Within r2SCAN meta-GGA, Mg6ZnBi in Amm2, No. 38 is found to have a number of electrons in occupied 3d states per Zn atom of 10, an EF-referenced center of mass of the occupied Zn 3d partial DOS of -7.50 eV, a number of electrons in occupied 6s states per Bi atom of 1.9, an EF-referenced center of mass of the occupied Bi 6s partial DOS of -11.49 eV, a number of electrons in occupied 6p states per Bi atom of 4.6 and an EF-referenced center of mass of the occupied Bi 6p partial DOS of -3.35 eV. MgAl2Si2 in P-3m1, No. 164 was studied in r2SCAN meta-GGA, where its number of electrons in occupied 3p states per Al atom equals 2.0, its EF-referenced center of mass of the occupied Al 3p partial DOS equals -5.08 eV, its number of electrons in occupied 3p states per Si atom equals 3.6 and its EF-referenced center of mass of the occupied Si 3p partial DOS equals -3.15 eV. K6Fe2O5 in Cm was studied in r2SCAN+U, where its nearest-neighbour bond length d(Fe–O) equals 1.85 angstrom and its nearest-neighbour bond length d(K–O) equals 2.57 angstrom. K3TlY2O6 in C2/m, No. 12 was studied in r2SCAN meta-GGA, where its ⟨q_Bader⟩(K) equals 0.81 e, its ⟨q_Bader⟩(Tl) equals 1.44 e, its ⟨q_Bader⟩(Y) equals 2.19 e and its ⟨q_Bader⟩(O) equals -1.38 e. Ba2CoTeO6 in Fm-3m, No. 225 was studied in r2SCAN+U shifted to the HSE06 gap, where its static refractive index n(0) equals 2.02, its optical permittivity ε_opt equals 4.07, its refractive index n (λ = 589 nm) equals 2.06, its reciprocal dispersive power equals 29, its lowest photon energy with direct absorption coefficient α_dir ≥ 1 μm⁻¹ equals 3.82 eV and its calculated E_onset − Eg equals 0.91 eV. Ca3Pd2Ga3Ge in P-62m, No. 189 was studied in r2SCAN meta-GGA, where its average volume per atom equals 20.4 Å³ per atom. Within HSE06 hybrid DFT, Zr2Rh5Sb in Pbam is found to have a calculated bandgap of 0.00 eV. Within r2SCAN+rVV10, Ba2LaGaS5 in Cmc2_1, No. 36 is found to have an elastic stiffness C11 of 94.2 GPa, an elastic stiffness C12 of 29.6 GPa, an elastic stiffness C13 of 33.2 GPa, an elastic stiffness C22 of 57.4 GPa, an elastic stiffness C23 of 34.4 GPa and an elastic stiffness C33 of 59.9 GPa. NiMn2SnO6 in P1, No. 1 was studied in HSE06 hybrid DFT, where its maximum absolute site-projected moment within Mn spheres equals 3.39 μB and its maximum absolute site-projected moment within Ni spheres equals 1.70 μB. Hf2AlSi3 in Amm2 was studied in r2SCAN meta-GGA, where its calculated bandgap equals 0.00 eV. Within r2SCAN meta-GGA, YPt2Al3 in C2/m is found to have a volume-specific absorption cross-section σ_abs/V of a small sphere in H₂O (400–700 nm) of 26 μm²/μm³ and a volume-specific absorption cross-section σ_abs/V of a small sphere in H₂O (700–1350 nm) of 4.5 μm²/μm³. Within r2SCAN meta-GGA, Gd2YMg3AgAu2 in Amm2, No. 38 is found to have a number of electrons in occupied 5d states per Gd atom of 2.4, an EF-referenced center of mass of the occupied Gd 5d partial DOS of -1.98 eV, a number of electrons in occupied 4f states per Gd atom of 7.0, an EF-referenced center of mass of the occupied Gd 4f partial DOS of -5.73 eV, a number of electrons in occupied 4d states per Y atom of 2.3 and an EF-referenced center of mass of the occupied Y 4d partial DOS of -1.96 eV. Within r2SCAN meta-GGA, KBi(NO3)Cl3 in P21/c is found to have an effective mass of electrons at an angle of 17° to the crystallographic c axis of 5.7 mₑ, an electron effective mass along b of 7.8 mₑ and a me* (17° from a*) of 9.4 mₑ. Within r2SCAN meta-GGA, Y2Mn3Al9 in Cmcm, No. 63 is found to have a magnetization of 0.38 T and an electron spin polarisation at εF of -79 %. Within r2SCAN+SOC, CsHgMoCl6 in P312, No. 149 is found to have a magnetocrystalline anisotropy energy per unit volume of -0.032 MJ/m³ and a MCA energy of -0.058 meV per magnetic atom. Within r2SCAN+rVV10, (NH4)2C8O4F4 in C2/m is found to have an elastic stiffness C44 of 2.9 GPa, an elastic stiffness C55 of 19.9 GPa, an elastic stiffness C66 of 2.5 GPa, an elastic stiffness C15 of -5.6 GPa, an elastic stiffness C25 of -1.9 GPa and an elastic stiffness C35 of -2.1 GPa.